- H-covered Si(001)-2×1, with its top layer of Ge, reaction H* + H* → H2(g) (recombinative desorption; both atoms leave one Ge atom) with both atoms from the first of two neighbouring top atoms that aren't dimerised (GeH-H and GeH-H), 2.36 nm² cell: transition-state theory on RPBE//r²SCAN+rVV10 (remark: r2SCAN+rVV10 missed its lab check on barriers) log10 of the rate constant in s⁻¹ at 400 °C 2.3, log10 of the rate constant in s⁻¹ at 600 °C 4.9, log10 of the rate constant in s⁻¹ at 800 °C 6.6, log10 of the rate constant in s⁻¹ at 1000 °C 7.7
- gaseous PdCp(OH), name: (cyclopentadienyl)(hydroxo)palladium: PBE0-D3(BJ)//ωB97X-D3(BJ) (remark: a ground state's spin is unsure) singlet–triplet electronic energy gap (E_S − E_T) 0.16 eV
- interstitial O in amorphous In-Zn-O with an In/Zn atomic ratio of 1/1, at a site where it rests at charge 0 as a peroxide ion, with O bonded to Zn at 1.98 Å, Zn at 2.10 Å, In at 2.62 Å, and O bonded to Zn at 2.03 Å, In at 2.11 Å: r2SCAN meta-GGA (remark: a learned potential made the glass; not checked against measurements, and a related check on crystals missed; the RPA puts such levels lower in energy; one site in one model) trap depth E_c − E_t (0/2−) 0.36 eV
- GaAs (gallium(III) arsenide) (F-43m, no. 216), C on As's site at the As core of the 30° Shockley partial, Burgers vector 1/6⟨112⟩, line along ⟨110⟩, glide plane (111), core structure: glide set, with its core atoms paired along the line, one defect per 16.0 Å of line: HSE06 on r²SCAN geometries (remark: the same calculation in r2SCAN missed its lab check in Si; includes the potential of a charged line, which depends on the cell) E_b to the dislocation (E_b > 0 attractive), E_F − E_VBM = 0.12 eV 0.55 eV, E_b to the dislocation (E_b > 0 attractive), E_F − E_VBM = 0.93 eV 0.55 eV
- the bcc W(001) / 8.3 Cl atoms per nm² / bcc W(001) junction, listed from the bottom up, close-packed rows parallel: LAK + Landauer transport (remark: the same calculation in r2SCAN missed its lab check on sharp joins of pure metals; an idealized interface) resistance–area product (RA) 2.08 fΩ m², R̄ 61.7 %, Landauer conductance divided by cross-sectional area 0.2971 ×10¹⁵ S/m²
- OH-terminated amorphous TiO2 (4.1 OH nm⁻²), tetrakis(dimethylamido)hafnium adsorbed on a full inhibitor layer of (dimethylamino)trimethylsilane (bound by SiMe3(NMe2) + H* → SiC3H9* + C2H7N; 3.4 per nm²), less one molecule per cell,, cell footprint 1.46 nm²: r²SCAN+rVV10 (remark: not checked against measurements; one patch of a glass that a learned potential made) adsorption energy of the intact molecule, negative when bound -0.96 eV
- 3-layer MoSe2 with AbA BcB CbC stacking, stacking written from the bottom layer up, anion sites capitalized: HSE06-D3(BJ) on r²SCAN+rVV10 geometries (remark: not checked against measurements) ΔV (top vacuum − bottom vacuum) -47.5 mV, vertical 2D polarization (up is positive) -0.421 pC/m
- the aqueous cleavage of the Si-N bond of Si(NH2)3-NHSiF3 (a cluster model of silicon nitride) by water (helped by H3PO4), 3 further explicit waters, etchant at 1 mol/L, an alternative to the lowest path found, associative path: ωB97M-V/C-PCM//B3LYP-D4 (remark: this method missed its lab check; ωB97M-V's Si-N barriers are far below those from measured etch rates) largest free energy barrier at 25 °C measured from the reactants or any preceding minimum 128.4 kJ/mol